Calculated properties

trigonal Cd1 Hg1 Te8 Zn6 in P3m1
functional: Stillinger-Weber (force field)
shear modulus (Hill average): 19.62 GPa
Young's modulus (Hill average): 52.05 GPa
elastic constant C11: 81.18 GPa
elastic constant C12: 38.41 GPa
elastic constant C13: 33.55 GPa
elastic constant C33: 76.05 GPa

HgB2C8N8 in P-3m1
functional: rVV10
shear modulus (Hill average): 5.62 GPa
Young's modulus (Hill average): 15.23 GPa
elastic constant C11: 28.36 GPa
elastic constant C12: 16.47 GPa
elastic constant C13: 9.30 GPa
elastic constant C33: 31.66 GPa

tetragonal Au2 Cu1 Ta1 in P4/mmm
functional: PET-OMat-S (machine-learned potential)
shear modulus (Hill average): 46.14 GPa
Young's modulus (Hill average): 125.9 GPa
elastic constant C11: 200.1 GPa
elastic constant C12: 124.7 GPa
elastic constant C13: 140.3 GPa
elastic constant C33: 176.0 GPa

hexagonal C2 Hf4 In1 Zn1 in P-6m2
functional: SevenNet-0 (machine-learned potential)
shear modulus (Hill average): 47.21 GPa
Young's modulus (Hill average): 125.4 GPa
elastic constant C11: 203.5 GPa
elastic constant C12: 86.32 GPa
elastic constant C13: 92.89 GPa
elastic constant C33: 152.1 GPa

monoclinic As4 Mn1 Ru1 in P2/m
functional: MACE-MPA-0 (machine-learned potential)
shear modulus (Hill average): 76.09 GPa
Young's modulus (Hill average): 177.9 GPa
Poisson's ratio (Hill average): 0.169
longitudinal speed of sound in a polycrystal: 5.062 km/s
transverse speed of sound in a polycrystal: 3.194 km/s
elastic Debye temperature: 407.7 K

tetragonal Rh1 W1 in P4/nmm
functional: PET-OMAD-S (machine-learned potential)
shear modulus (Hill average): 85.56 GPa
Young's modulus (Hill average): 233.6 GPa
elastic constant C11: 359.8 GPa
elastic constant C12: 306.7 GPa
elastic constant C13: 227.6 GPa
elastic constant C33: 368.4 GPa

tetragonal Al1 Ba1 Bi2 Li1 in I-4m2
functional: PET-OMat-S (machine-learned potential)
shear modulus (Hill average): 12.65 GPa
Young's modulus (Hill average): 33.47 GPa
elastic constant C11: 56.82 GPa
elastic constant C12: 12.22 GPa
elastic constant C13: 24.74 GPa
elastic constant C33: 46.19 GPa

monoclinic Ga4 In2 P1 Sb5 in Cm
functional: PET-OMAD-S (machine-learned potential)
shear modulus (Hill average): 22.41 GPa
Young's modulus (Hill average): 58.26 GPa
highest zone-centre vibration of the computed cell: 319.9 cm⁻¹
energy of mixing from InGa2P3 and InGa2Sb3 in the Cmc21 structure: 24.61 meV/atom
Poisson's ratio (Hill average): 0.300
Vickers hardness (empirical estimate): 3.384 GPa

NiAs-type beryllium selenide
functional: PBEsol
shear modulus (Hill average): 31.24 GPa
Young's modulus (Hill average): 84.52 GPa
elastic constant C11: 160.1 GPa
elastic constant C12: 79.32 GPa
elastic constant C13: 46.63 GPa

WC-type tungsten mononitride
functional: PET-OMAD-S (machine-learned potential)
shear modulus (Hill average): 116.8 GPa
Young's modulus (Hill average): 316.3 GPa
elastic constant C11: 554.3 GPa
elastic constant C12: 214.3 GPa
elastic constant C13: 286.3 GPa
elastic constant C33: 571.2 GPa
experiment: WN (phase not stated): Young's modulus 390 GPa (single crystal)

orthorhombic Ag1 Al5 Ti2 in Amm2
functional: EAM (force field)
shear modulus (Hill average): 21.68 GPa
Young's modulus (Hill average): 59.44 GPa
highest zone-centre vibration of the computed cell: 283.3 cm⁻¹
energy of mixing from TiAg3 and TiAl3 in the P63/mmc structure: -15.57 meV/atom
Poisson's ratio (Hill average): 0.370
longitudinal speed of sound in a polycrystal: 5.109 km/s

tetragonal Ag1 Cu1 Pb1 Se4 Zn1 in I-4
functional: PET-OMat-S (machine-learned potential)
shear modulus (Hill average): 14.53 GPa
Young's modulus (Hill average): 39.62 GPa
elastic constant C11: 60.38 GPa
elastic constant C12: 43.17 GPa
elastic constant C13: 42.34 GPa
elastic constant C33: 58.34 GPa

tetragonal Al1 Li1 Se4 Si1 in I-4
functional: PBEsol
shear modulus (Hill average): 16.96 GPa
Young's modulus (Hill average): 42.75 GPa
elastic constant C11: 46.85 GPa
elastic constant C12: 11.51 GPa
elastic constant C13: 27.91 GPa

rhombohedral Ge1 Sn4 Te5 in R-3m
functional: GAM
shear modulus (Hill average): 23.37 GPa
Young's modulus (Hill average): 55.92 GPa
elastic constant C11: 59.85 GPa
elastic constant C12: 12.89 GPa
elastic constant C13: 19.17 GPa

rhombohedral Bi1 Ca2 La1 O6 in R-3
functional: PBEsol
shear modulus (Hill average): 55.79 GPa
Young's modulus (Hill average): 143.4 GPa
elastic constant C11: 208.8 GPa
elastic constant C12: 94.54 GPa
elastic constant C13: 65.81 GPa

orthorhombic N5 Ta1 W4 in Amm2
functional: MACE-MPA-0 (machine-learned potential)
shear modulus (Hill average): 187.4 GPa
Young's modulus (Hill average): 497.3 GPa
Poisson's ratio (Hill average): 0.327
longitudinal speed of sound in a polycrystal: 6.674 km/s
transverse speed of sound in a polycrystal: 3.385 km/s
elastic Debye temperature: 524.1 K

trigonal Hf1 S3 Se5 Sn3 in P3m1
functional: SevenNet-0+D3(BJ) (machine-learned potential)
shear modulus (Hill average): 15.06 GPa
Young's modulus (Hill average): 39.15 GPa
elastic constant C11: 96.80 GPa
elastic constant C12: 37.26 GPa
elastic constant C13: 15.01 GPa
elastic constant C33: 28.25 GPa

trigonal Al1 Ga1 In1 N3 in P3m1
functional: PBEsol
shear modulus (Hill average): 82.35 GPa
Young's modulus (Hill average): 212.4 GPa
elastic constant C11: 297.9 GPa
elastic constant C12: 105.7 GPa
elastic constant C13: 87.09 GPa

monoclinic Ag5 Ba2 Bi1 S6 in C2/m
functional: PET-MAD-S 1.6+D3(BJ) (machine-learned potential)
shear modulus (Hill average): 20.88 GPa
Young's modulus (Hill average): 55.68 GPa
Poisson's ratio (Hill average): 0.333
longitudinal speed of sound in a polycrystal: 3.667 km/s
transverse speed of sound in a polycrystal: 1.834 km/s
elastic Debye temperature: 214.7 K

rhombohedral Al3 Ga4 P7 in R3m
functional: PET-OMAD-S (machine-learned potential)
shear modulus (Hill average): 43.98 GPa
Young's modulus (Hill average): 111.6 GPa
elastic constant C11: 147.8 GPa
elastic constant C12: 50.88 GPa
elastic constant C13: 42.00 GPa
elastic constant C33: 157.5 GPa

orthorhombic Be2 N3 P1 in Cmc21
functional: MACE-MPA-0 (machine-learned potential)
shear modulus (Hill average): 162.9 GPa
Young's modulus (Hill average): 388.1 GPa
Poisson's ratio (Hill average): 0.191
longitudinal speed of sound in a polycrystal: 11.58 km/s
transverse speed of sound in a polycrystal: 7.155 km/s
elastic Debye temperature: 1179 K

orthorhombic Cu2 Y1 Zn3 in Cmmm
functional: PET-OMat-S (machine-learned potential)
shear modulus (Hill average): 40.81 GPa
Young's modulus (Hill average): 106.0 GPa
Poisson's ratio (Hill average): 0.299
longitudinal speed of sound in a polycrystal: 4.494 km/s
transverse speed of sound in a polycrystal: 2.407 km/s
elastic Debye temperature: 316.3 K

hexagonal Al3 La1 Pt2 in P6/mmm
functional: PET-OMAD-S (machine-learned potential)
shear modulus (Hill average): 54.09 GPa
Young's modulus (Hill average): 140.5 GPa
elastic constant C11: 169.8 GPa
elastic constant C12: 65.45 GPa
elastic constant C13: 89.85 GPa
elastic constant C33: 244.4 GPa

tetragonal Mn1 N1 Ni2 Pt1 in P4/mmm
functional: r²SCAN
remark: doubtful
shear modulus (Hill average): 88.63 GPa
Young's modulus (Hill average): 232.6 GPa
elastic constant C11: 343.9 GPa
elastic constant C12: 138.6 GPa
elastic constant C13: 132.9 GPa
elastic constant C33: 363.5 GPa